With DFT-PBE, we obtain for the platinum nickel silicide PtNi₃Si₄ (Pm) (biaxial ε∥ = -0.8%, (001) plane) a DOS near EF (about ±0.4 eV) of 0.282 states/eV per atom. Calculations on ZrVTi₂Ge₂Si₆ (C2) (at the lattice parameters of HfZrTi₂Ge₂Si₆) with DFT-r2SCAN (remark: doubtful: the average over energy may be far from the value at the Fermi level itself, and can even change the other way) yield a DOS near EF (about ±0.4 eV) of 0.326 states/eV per atom. Calculations on V₂W₂Se₇Te (P3m1) (at the lattice parameters of Ta₂W₂Se₇Te) with r²SCAN+rVV10 yield a DOS near EF (about ±0.4 eV) of 0.219 states/eV per atom, a spin polarisation of the electronic states near the Fermi level of 9.27 % and a largest local spin magnetic moment μ_spin of 1.188 Bohr magnetons. Calculations on PbSi₅C₃Ge₃ (P3m1) (uniaxial [1-100] strain of +2.25%, laterally clamped) with DFT-PBE yield a DOS near EF (about ±0.4 eV) of 0.099 states/eV per atom. Calculations on the indium vanadium telluride InVTe₄ (P2₁/m) (treated as non-magnetic) with LDA (VWN) yield a DOS near EF (about ±0.4 eV) of 0.768 states/eV per atom. Calculations on ordered Ni₂Ge₀.₂₅Si₀.₇₅ (Imm2) (pressurized to 2 GPa) with rev-vdW-DF2 yield a DOS near EF (about ±0.4 eV) of 0.501 states/eV per atom. With DFT-PBE, we obtain for the iron nickel oxide FeNi₂O₄ (Fd-3m) (biaxial ε∥ = -0.75%, (001) plane) (remark: doubtful) a DOS near EF (about ±0.4 eV) of 0.754 states/eV per atom. Calculations on Ni5Ge3 (C2/c) (-3% biaxial strain in the (100) plane) with DFT-PBEsol yield a DOS near EF (about ±0.4 eV) of 0.515 states/eV per atom, a strain energy of 20.67 meV per atom and an average in-plane normal stress (+ tensile, − compressive) of -9.255 GPa. With GFN1-xTB (tight binding), we obtain for TaNb₃S₄Se₄ (P3m1) (biaxial ε∥ = +1.2%, (0001) plane) (remark: doubtful: the average over energy may be far from the value at the Fermi level itself, and can even change the other way) a DOS near EF (about ±0.4 eV) of 0.960 states/eV per atom. With DFT-PBEsol, we obtain for the hafnium tantalum oxide HfTa₃O₈ (P4/mmm) (remark: doubtful) a DOS near EF (about ±0.4 eV) of 0.742 states/eV per atom. Calculations on the copper oxide CuO₂ (Fd-3m) with DFT-PBE yield a DOS near EF (about ±0.4 eV) of 0.774 states/eV per atom, a spin polarisation of the electronic states near the Fermi level of 61.24 % and a largest local spin magnetic moment μ_spin of 0.316 Bohr magnetons. With PW91, we obtain for the calcium cobalt oxide CaCo₄O₈ (R-3m) a DOS near EF (about ±0.4 eV) of 0.550 states/eV per atom, a spin polarisation of the electronic states near the Fermi level of -59.44 % and a largest local spin magnetic moment μ_spin of 0.405 Bohr magnetons. With DFT-PBEsol, we obtain for Nb₃VC₃Si (P3m1) a DOS near EF (about ±0.4 eV) of 0.501 states/eV per atom. Calculations on the Nb-Al compound NbAl₅ (P6₃22) (uniaxially strained by +1.6% along [0001]) with DFT-PBE (remark: doubtful: the average over energy may be far from the value at the Fermi level itself, and can even change the other way) yield a DOS near EF (about ±0.4 eV) of 0.509 states/eV per atom. With rev-vdW-DF2, we obtain for TiSSe (P-3m1) a DOS near EF (about ±0.4 eV) of 0.390 states/eV per atom and an energy relative to the P-6m2 ordering with 0% unlike pairs of 0.483 meV per atom. With vdW-DF-cx, we obtain for Re4Se5S3 (Cm) a DOS near EF (about ±0.4 eV) of 0.486 states/eV per atom. With DFT-r2SCAN, we obtain for ordered PdGe₀.₁₂₅Si₀.₈₇₅ (Pm) (at the lattice parameters of Ni₈GeSi₇) a DOS near EF (about ±0.4 eV) of 0.194 states/eV per atom. With SCAN, we obtain for the ruthenium nickel silicide Ru₂Ni₃Si₁₀ (I4/mmm) a DOS near EF (about ±0.4 eV) of 0.297 states/eV per atom. Calculations on PbSi₅C₅Sn (P3m1) with TPSS (remark: doubtful) yield a DOS near EF (about ±0.4 eV) of 0.153 states/eV per atom. With DFT-PBEsol, we obtain for the Co-Cu-Sn compound CoCu₅Sn₆ (P-3m1) (uniaxially strained by +2% along [1-100]) a DOS near EF (about ±0.4 eV) of 0.466 states/eV per atom, a strain energy of 2.069 meV per atom and an axial stress under uniaxial loading (tensile positive) of 1.573 GPa. With DFT-r2SCAN, we obtain for the zinc nickel hydride Zn₂NiH₄ (Cmmm) a DOS near EF (about ±0.4 eV) of 0.100 states/eV per atom. With MS2, we obtain for InBiGaAlSb₄ (Aem2) a DOS near EF (about ±0.4 eV) of 0.249 states/eV per atom. Calculations on HfMoWTiO8 (Pmmm) with revPBE (remark: doubtful: the average over energy may be far from the value at the Fermi level itself, and can even change the other way) yield a DOS near EF (about ±0.4 eV) of 0.459 states/eV per atom. Calculations on Ta4NbVN6 (P-6) (at 7.5 GPa) with DFT-PBEsol yield a DOS near EF (about ±0.4 eV) of 0.185 states/eV per atom. Calculations on the zirconium cobalt germanide Zr₄Co₇Ge₆ (Im-3m) with DFT (LDA) yield a DOS near EF (about ±0.4 eV) of 0.482 states/eV per atom. With r²SCAN+rVV10, we obtain for orthorhombic NiSi (Pnma) a DOS near EF (about ±0.4 eV) of 0.271 states/eV per atom. Calculations on La5Pb3 (P63/mcm) (+2.4% biaxial strain in the (0001) plane) with DFT-r2SCAN yield a DOS near EF (about ±0.4 eV) of 0.973 states/eV per atom, a strain energy of 13.11 meV per atom and an average in-plane normal stress (+ tensile, − compressive) of 2.370 GPa. With WC, we obtain for the hafnium tungsten molybdenum nitride Hf₂WMo₃N₆ (P3m1) (pressurized to 6 GPa) a DOS near EF (about ±0.4 eV) of 0.352 states/eV per atom. With DFT (LDA), we obtain for the vanadium molybdenum sulfide VMo₃S₈ (P-6m2) (remark: doubtful) a DOS near EF (about ±0.4 eV) of 0.211 states/eV per atom. Calculations on VNbO4 (I-4m2) (spins alternating (001) planes) with DFT-PBE (remark: doubtful) yield a DOS near EF (about ±0.4 eV) of 0.511 states/eV per atom. With DFT-PBE, we obtain for TaNbN2 (P2/m) (at 3 GPa) a DOS near EF (about ±0.4 eV) of 0.415 states/eV per atom. With PBE+D3(BJ), we obtain for NbW3S8 (Pmm2) a DOS near EF (about ±0.4 eV) of 0.228 states/eV per atom.